Calculated properties

Q: What does r²SCAN + Landauer transport give for the Σ3 (11-1)/(-1-15)[1-10] asymmetric tilt grain boundary in fluorite NiSi2 (remark: this method missed its lab check on pure metals' clean boundaries)?
A: The RA product is 3.09 fΩ m², the mean reflection coefficient for electrons arriving from the (11-1) grain is 64.5 %, the mean reflection coefficient for electrons arriving from the (-1-15) grain is 61.3 % and the Landauer conductance per unit cross-sectional area is 0.2033 ×10¹⁵ S/m².

Task: estimate the r²SCAN + Landauer transport result for the Σ7 (41-50) twin boundary in WC-type MoP (remark: this method missed its lab check on pure metals' clean boundaries; may not be converged).
Answer: RA product 3.31 fΩ m², average reflection probability R 66.5 % and Landauer conductance per unit cross-sectional area 0.2008 ×10¹⁵ S/m²

Task: estimate the LAK + Landauer transport result for the Σ25 (534)[11-2] symmetric tilt grain boundary in bcc W (remark: the same calculation in r2SCAN missed its lab check).
Answer: RA product 1.54 fΩ m², average reflection probability R 52.9 % and Landauer conductance per unit cross-sectional area 0.3441 ×10¹⁵ S/m²

Q: What does LAK + Landauer transport give for the Σ19 (331)[1-10] symmetric tilt grain boundary in fcc Au (remark: the same calculation in r2SCAN missed its lab check)?
A: The RA product is 0.288 fΩ m², the average reflection probability R is 20.4 % and the Landauer conductance per unit cross-sectional area is 0.7089 ×10¹⁵ S/m².

Task: estimate the PBEsol + Landauer transport result for fcc-Rh(001)/O/fcc-Rh(001) with an interfacial O areal density of 3.5 nm⁻² (listed from the bottom up, close-packed rows parallel) (remark: the same calculation in r2SCAN missed its lab check on sharp joins of pure metals; an idealized interface).
Answer: RA product 0.149 fΩ m², average reflection probability R 25.9 % and Landauer conductance per unit cross-sectional area 1.744 ×10¹⁵ S/m²

Task: estimate the LAK + Landauer transport result for the Σ5 (001) twist grain boundary in rock-salt ZrN (remark: the same calculation in r2SCAN missed its lab check on pure metals' clean boundaries).
Answer: RA product 1.26 fΩ m², average reflection probability R 57.1 % and Landauer conductance per unit cross-sectional area 0.4531 ×10¹⁵ S/m²

Task: estimate the r²SCAN + Landauer transport result for the (102)[010] symmetric tilt grain boundary in C11b WSi2 (remark: this method missed its lab check on pure metals' clean boundaries; a lower structure may exist; sensitive to the cell, as the crystal has few channels; may not be converged).
Answer: RA product 9.64 fΩ m², average reflection probability R 59.9 % and Landauer conductance per unit cross-sectional area 0.06216 ×10¹⁵ S/m²

Q: What does r²SCAN + Landauer transport give for the asymmetric 70.5° tilt grain boundary about [110], (0 0 1)/(-2 2 1) in fcc Cu (remark: this method missed its lab check; a lower structure may exist)?
A: The RA product is 0.123 fΩ m², the mean reflection coefficient for electrons arriving from the (0 0 1) grain is 11.1 %, the mean reflection coefficient for electrons arriving from the (-2 2 1) grain is 13.1 % and the Landauer conductance per unit cross-sectional area is 0.9874 ×10¹⁵ S/m².